Simulation summary

crystal; case; functional; remark; energy as two hydroxyls less that as the whole molecule [eV]
H2O/2OH defect from one additional water molecule in a-InGaZnO4 (270 K/ps quench); sites beside voids, averaged; HSE; "a learned potential made the glass; not checked against measurements, and a related check on crystals missed"; -0.69